Computed values

Crystal  Functional  Remark  Shortest interatomic distance to Ru at the top of the lowest hopping barrier [Å]  Adatom height at the transition state of the easiest hop, relative to the clean surface's outermost atom [Å]  q_Bader(TS), lowest-barrier hop [e]  Magnitude of the Hirshfeld atomic spin population N↑ − N↓ of the adatom at the easiest hop's saddle point [μ_B]
Ru self-adatom on Ru(0001) in the presence of 0.25 ML Cl  r2SCAN+rVV10  the slab's magnetism may be an artefact; the added element's arrangement is assumed  2.33  -0.04  0.25  1.87
isolated Bi adatom on the bare RuAl(110) surface  rev-vdW-DF2  -  2.67  2.22  -0.07  0.00